DFT results

W2Mo3N5 (P-6m2), +2.4% uniaxial strain along [0001] by PBE → uniaxial stress, positive in tension 13.35 GPa
Ga₅AlN₆ (Cm), +1.5% equibiaxial strain in (001) by PBE → mean electron mass 0.17 m_e
alpha-quartz GeO2 (P3221), +2.4% biaxial strain in the (0001) plane, other dimensions held by PBE → mean distance to the nearest neighbour 1.769 Å, shortest distance from O to its first shell of neighbours 1.769 Å, longest distance from O to its first shell of neighbours 1.772 Å
TaCoAl₂ (Fmmm), -0.8% axial strain in the [010] direction by PBEsol → volume 14.3 Å³/atom